formula & system & theory & remark & avg. Ca-host bond length (top atomic layer) [angstrom] & d$_{mean}$ of the Ca–host bonds, Ca in the 2nd atomic layer [angstrom] & avg. Ca-host bond length (Ca in atomic layer 3) [angstrom] & mean length of the Ca atom's bonds to the host in the fourth atomic layer [angstrom] \\
\hline
clean AlN(10-10) & neutral Ca atom on Al's site, 1.23 nm² cell & r2SCAN+rVV10 & includes a rearrangement of the surface & 2.39 & 2.38 & 2.38 & 2.36 \\